DFT results

MgHg2Cd2Te5 (I-4m2) by r²SCAN+rVV10 => volume 34.4 Å³/atom
TiV₂O₄ (Fd3̄m, cubic) by r²SCAN+U => density 4.59 g/cm³, energy above competing phases -3 meV/atom